First-principles data

Within DFT-PBEsol, W2Co3Al (Cmmm) is found to have a lowest optical-branch frequency at the BZ center (negative for an imaginary mode) of 69.67 cm^-1.
Within PET-OMat-S (machine-learned potential), InGaNBi (Pmn21) (in the unit cell of InGaNSb) is found to have a lowest optical-branch frequency at the BZ center (negative for an imaginary mode) of 33.36 cm^-1.
Y2B (R-3m) was studied in rev-vdW-DF2, where its lowest optical-branch frequency at the BZ center (negative for an imaginary mode) equals 105.0 cm^-1.
NbIrCo (P63/mmc) (under uniaxial strain of +2.4% in the [11-20] direction) was studied in PET-OMat-S (machine-learned potential), where its lowest optical-branch frequency at the BZ center (negative for an imaginary mode) equals 84.43 cm^-1.
Within DFT-PBEsol, Hg2SeTe (R3m) (+4.5% biaxial strain in the (11-20) plane, other dimensions held) is found to have a lowest optical-branch frequency at the BZ center (negative for an imaginary mode) of 20.34 cm^-1.
Within DFT-PBEsol, GaAl2BAs4 (Amm2) is found to have a lowest optical-branch frequency at the BZ center (negative for an imaginary mode) of 53.51 cm^-1, a directionally averaged lattice thermal conductivity κL at 300 K of 27.12 W/(m K) and an average lattice thermal conductivity of the isotopically pure crystal at 300 K of 27.45 W/(m K).
Within DFT-PBEsol, ScBr2I (Cmcm) is found to have a lowest optical-branch frequency at the BZ center (negative for an imaginary mode) of 23.99 cm^-1, an average electronic part of the relative permittivity of 4.934 and an orientationally averaged refractive index in the long-wavelength limit of 2.221.
Rb4OBrI (I4mm) (in the unit cell of K4OBrI) was studied in r2SCAN+D3(BJ)-ATM, where its lowest optical-branch frequency at the BZ center (negative for an imaginary mode) equals 34.93 cm^-1.
Nb2MoZn (P4/mmm) (under uniaxial strain of -0.75% in the [110] direction) was studied in DFT-HSE06, where its lowest optical-branch frequency at the BZ center (negative for an imaginary mode) equals 134.9 cm^-1.
La2LuNi2 (Cmmm) was studied in MACE-MPA-0 (machine-learned potential), where its lowest optical-branch frequency at the BZ center (negative for an imaginary mode) equals 51.04 cm^-1.
MgCd3Te4 (R3m) was studied in DFT-PBEsol, where its lowest optical-branch frequency at the BZ center (negative for an imaginary mode) equals 23.28 cm^-1.
Within DFT-r2SCAN, Ag2ZnSiSTe3 (Cm) is found to have a lowest optical-branch frequency at the BZ center (negative for an imaginary mode) of 36.34 cm^-1.